Simulation summary

crystal & case & theory & remark & relative electronic energy of the doublet state (quartet = 0) [eV] \\
\hline
gaseous IrCp(OH2)⁻ & quartet, in loosely held pieces, anion of: aqua(cyclopentadienyl)iridium & PBE0-D3(BJ)//ωB97X-D3(BJ) & - & 0.22 \\
gaseous WOF & name: fluorooxotungsten & PBE0-D3(BJ)//ωB97X-D3(BJ) & the doublet is spin-contaminated, so the true gap may differ much & 0.53 \\
gaseous CoH⁻ & quartet, anion of: cobalt monohydride & PBE0-D3(BJ)//ωB97X-D3(BJ) & the doublet is spin-contaminated, so the true gap may differ much; a ground state's spin is unsure & 0.30 \\
gaseous RhI⁺ & quartet, cation of: rhodium monoiodide & PBE0-D3(BJ)//ωB97X-D3(BJ) & the doublet is spin-contaminated, so the true gap may differ much; a ground state's spin is unsure & 0.23 \\
gaseous IrS & name: iridium monosulfide & PBE0-D3(BJ)//ωB97X-D3(BJ) & the doublet is spin-contaminated, so the true gap may differ much & 0.47 \\
gaseous Fe(CO)3(OH2)⁺ & quartet, cation of: aquatricarbonyliron & r²SCAN-D4//ωB97X-D3(BJ) & a ground state's spin is unsure & -0.18 \\
gaseous CoH2Cl⁻ & quartet, anion of: chlorodihydridocobalt & ωB97M-V//ωB97X-D3(BJ) & - & 0.42 \\
gaseous Rh(OH)⁺ & quartet, cation of: hydroxorhodium & PBE0-D3(BJ)//ωB97X-D3(BJ) & the doublet is spin-contaminated, so the true gap may differ much; a ground state's spin is unsure & 0.15 \\
gaseous IrOF3⁻ & quartet, anion of: trifluorooxoiridium & B2GP-PLYP-D3(BJ)//ωB97X-D3(BJ) & a ground state's spin is unsure & -0.24 \\
gaseous NbBr2 & name: niobium dibromide & PBE0-D3(BJ)//ωB97X-D3(BJ) & the doublet is spin-contaminated, so the true gap may differ much & 0.59 \\
gaseous W(OH)2⁻ & quartet, anion of: dihydroxotungsten & ωB97M-V//ωB97X-D3(BJ) & the doublet is spin-contaminated, so the true gap may differ much & 0.47 \\
gaseous MoH2F2⁻ & quartet, anion of: difluorodihydridomolybdenum & r²SCAN-D4//ωB97X-D3(BJ) & a ground state's spin is unsure & 0.32 \\